Relaxed structures from a DFT study of the aqueous cleavage of the Si-H bond of SiF3-H by F⁻ with NH4⁺; 3 further explicit waters, its parts already together

They can include metastable forms and fragments. Learned potentials proposed many of the starting structures.

The reactants' complex (4 F, 11 H, 1 N, 3 O and 1 Si atoms, singlet), relaxed in B3LYP-D4 in a continuum of water:
20
pbc="F F F"
F -0.794 2.606 -0.539
Si -0.792 1.55 -1.726
F 0.519 0.662 -1.597
F -2.06 0.606 -1.567
H -0.823 2.229 -3.012
F -0.735 -0.031 1.139
N 1.841 0.331 1.11
O -2.994 1.132 1.691
O -0.493 -2.23 -0.211
O 2.21 -1.945 -0.573
H 2.164 -0.467 0.52
H 2.112 1.217 0.671
H 0.778 0.262 1.184
H 2.273 0.275 2.037
H -3.324 1.49 0.854
H -2.13 0.696 1.456
H -1.001 -2.143 -1.031
H -0.655 -1.38 0.291
H 1.242 -2.143 -0.494
H 2.66 -2.719 -0.204

The products' complex (4 F, 11 H, 1 N, 3 O and 1 Si atoms, singlet), relaxed in B3LYP-D4 in a continuum of water:
20
pbc="F F F"
F -0.183 -1.714 2.19
Si -0.895 -2.075 0.765
F -2.439 -2.601 0.842
F -0.335 -3.664 0.88
H 2.788 -0.281 0.81
F -1.467 -0.47 0.67
N -0.257 0.605 -2.061
O 0.95 2.548 -0.435
O -0.127 -1.838 -0.691
O -0.284 1.707 1.857
H -1.247 0.838 -2.199
H 0.335 1.395 2.535
H 0.198 1.356 -1.483
H -0.186 -0.317 -1.573
H 0.542 2.318 0.438
H -0.708 0.895 1.51
H 0.648 3.449 -0.626
H 0.38 -2.592 -1.028
H 0.2 0.549 -2.977
H 2.086 -0.11 0.574

An intermediate (4 F, 11 H, 1 N, 3 O and 1 Si atoms, singlet), relaxed in B3LYP-D4 in a continuum of water:
20
pbc="F F F"
F -1.365 2.242 -0.682
Si -1.944 0.635 -0.502
F -0.719 0.093 -1.443
F -1.576 0.684 1.098
H -3.255 1.039 -1.027
F -2.508 -0.978 -0.316
N 1.617 -1.445 -0.283
O 1.294 2.835 -0.313
O -0.708 -3.01 0.041
O 1.37 0.732 1.471
H 2.473 -1.979 -0.101
H 1.56 -0.627 0.375
H 1.633 -1.104 -1.249
H 0.779 -2.061 -0.149
H 0.335 2.741 -0.492
H 1.392 3.716 0.079
H -1.418 -2.338 -0.037
H -0.811 -3.383 0.93
H 0.432 0.687 1.719
H 1.419 1.523 0.881

An intermediate (4 F, 11 H, 1 N, 3 O and 1 Si atoms, singlet), relaxed in B3LYP-D4 in a continuum of water:
20
pbc="F F F"
F 1.068 -0.165 3.071
Si -0.206 0.408 2.126
F 0.901 1.047 0.943
F -1.392 -0.245 3.158
H -0.317 1.753 2.762
F -0.274 -1.034 1.202
N 1.105 -2.015 -0.969
O -1.531 0.279 -1.615
O -1.683 0.976 0.925
O 1.173 0.703 -1.694
H 1.313 -1.125 -1.467
H 1.713 1.351 -2.17
H 0.599 -1.763 -0.096
H 0.516 -2.616 -1.555
H -0.596 0.495 -1.841
H -2.075 0.84 -2.189
H -1.636 0.715 -0.049
H -1.83 1.936 0.949
H 1.975 -2.508 -0.744
H 1.178 0.968 -0.746

An intermediate (4 F, 11 H, 1 N, 3 O and 1 Si atoms, singlet), relaxed in B3LYP-D4 in a continuum of water:
20
pbc="F F F"
F 1.485 0.086 0.682
Si 0.491 1.217 1.347
F 1.047 2.362 0.189
F -0.043 0.006 2.49
H 0.978 2.054 2.455
F -0.769 -1.99 -1.422
N -0.106 -2.508 1.222
O -1.111 0.32 -1.859
O -1.051 1.318 0.694
O 1.213 1.569 -2.443
H -0.114 -1.629 1.775
H 1.143 2.325 -3.046
H -0.359 -2.306 0.23
H 0.833 -2.921 1.257
H -0.279 0.733 -2.217
H -0.91 -0.956 -1.633
H -1.208 0.737 -0.966
H -1.716 0.8 1.173
H -0.778 -3.175 1.619
H 1.257 1.959 -1.544

An intermediate (4 F, 11 H, 1 N, 3 O and 1 Si atoms, singlet), relaxed in B3LYP-D4 in a continuum of water:
20
pbc="F F F"
F -0.961 0.99 -2.907
Si 0.183 0.311 -1.816
F 1.254 -0.416 -0.618
F 1.172 1.717 -1.874
H 0.946 -0.353 -2.92
F -0.846 -1.209 -1.738
N 0.836 1.925 1.454
O -1.71 -1.987 0.428
O -0.736 0.933 -0.445
O 0.381 -1.424 1.659
H 0.537 2.848 1.785
H 0.839 -1.048 0.864
H 1.787 1.998 1.078
H 0.17 1.562 0.688
H -1.883 -2.945 0.386
H -0.86 -1.827 1.041
H -1.455 1.513 -0.731
H -1.406 -1.672 -0.514
H 0.843 1.272 2.245
H 0.91 -2.189 1.936
